Calculated properties

When InHf2C in R-3m is calculated with DFT (PBEsol) (remark: without LO-TO splitting), the maximum zone-center phonon frequency (no LO-TO splitting) is 612 cm⁻¹.

We ran r²SCAN+D3(BJ)-ATM on Li5PS in P4/mmm (+1.6% uniaxial strain along [001]) (remark: without LO-TO splitting) and found that its maximum zone-center phonon frequency (no LO-TO splitting) is 493 cm⁻¹.